{"compound": "BaP₂S₆", "space_group": "C2/c, #15", "method": "r2SCAN+rVV10", "density-of-states mass of conduction electrons [m_0]": 2.9, "effective density of states in the conduction band at 300 K [cm⁻³]": 1.2e+20, "energy separation between the two lowest conduction bands [eV]": 0.02, "mh* [m_0]": 1.9, "hole DOS mass mdh [m_0]": 2.4, "valence-band effective DOS at 300 K [cm⁻³]": 9.3e+19}
{"compound": "MgCoCr4O8", "space_group": "I-4m2", "method": "r2SCAN+U", "density-of-states mass of conduction electrons [m_0]": 2.5, "effective density of states in the conduction band at 300 K [cm⁻³]": 1e+20, "energy separation to the next conduction band of the same spin [eV]": 0.12, "mh* [m_0]": 8.4, "hole DOS mass mdh [m_0]": 6.5, "valence-band effective DOS at 300 K [cm⁻³]": 4.2e+20}
{"compound": "SrCoRuO6", "space_group": "P312", "method": "r2SCAN+U", "density-of-states mass of conduction electrons [m_0]": 4.0, "effective density of states in the conduction band at 300 K [cm⁻³]": 2e+20, "energy separation to the next conduction band of the same spin [eV]": 0.00, "mh* [m_0]": 5.3, "hole DOS mass mdh [m_0]": 5.6, "valence-band effective DOS at 300 K [cm⁻³]": 3.3e+20}
{"compound": "Ti2OsPtSb2", "space_group": "I-42d", "method": "DFT-r2SCAN", "density-of-states mass of conduction electrons [m_0]": 1.6, "effective density of states in the conduction band at 300 K [cm⁻³]": 5.3e+19, "energy separation between the two lowest conduction bands [eV]": 0.00, "mh* [m_0]": 1.1, "hole DOS mass mdh [m_0]": 3.9, "valence-band effective DOS at 300 K [cm⁻³]": 1.9e+20}